First-principles data

| crystal | space group | case | theory | result |
|---|---|---|---|---|
| trirutile-type nickel tantalate | - | Ru_Ni, 1 out of 4 | r2SCAN+rVV10 | total spin magnetic moment of the cell 6 μB; maximum local spin moment 1.688 μB |
| MgLa2MoO6 | C2/m | Au substituting for Mg, 1 in 4 | r²SCAN | a-axis lattice constant 10.09 Å; lattice parameter b 5.546 Å; c 5.746 Å; average distance from the impurity site to the 6 nearest atoms 2.353 Å; volumetric strain based on volume per atom 3.801 % |